Fe1 S1 Te1 in #31 by hybrid DFT (HSE06) -> theoretical electronic band gap 1.2 eV
Al8 As1 P3 Sb4 in #119 by PET-MAD-S 1.6 (machine-learned potential) -> atomic volume 25 Å3/atom
Ga3 O12 Sc5 in #146 by DFT (r2SCAN) -> ΔE$_{mix}$ vs. R-3c Sc$_{2}$O$_{3}$ and R-3c Ga$_{2}$O$_{3}$ 30.39 meV atom⁻¹
L12 AgAu$_{3}$ in #221 by EAM (force field) -> v$_{t}$ (polycrystal) 1.366 km s⁻¹, elastic-constant Debye temperature T$_{D}$ 179.8 K